## RhBiSe in #198, (211) surface plane
r2SCAN+rVV10 results
remark: may be polar
surface energy per unit area: 1.3 J/m2

## r-boron monosulfide
rev-vdW-DF2 results
crystal density: 2.60 g/cm3

## W$_{18}$TiO$_{38}$ in #143
r2SCAN+U results
cell volume per atom: 11 Å3/atom

## Ga4As2O11 in P21/c
DFT-r2SCAN results
net magnetic moment μ: 0.0 μB/atom

## KRbAs in #166
DFT-r2SCAN results
E$_{form}$: -0.5 eV per atom

## RhCa$_{7}$ in #166, without spin polarization
DFT-r2SCAN results
cell volume per atom: 39 Å3/atom

## Sn$_{2}$AlHg$_{3}$F$_{9}$ in #12, (10$\bar{1}$) surface plane
DFT-r2SCAN results
VBM depth below vacuum: 6.2 eV

## Ca3V2O8 in C2/m, (31-1) surface
DFT-r2SCAN results
surface energy per unit area: 0.7 J/m2